First-principles data

Calculations on a neutral N-on-C antisite defect (next to 4 Hf and 2 Ti) in Hf$_{7}$TiC$_{4}$N$_{4}$ (space group Pmm2, #25) (32-atom host supercell, chemical potentials taken from the elemental phases) with MACE-MPA-0 (machine-learned potential) yield a formation energy of -1.60 eV.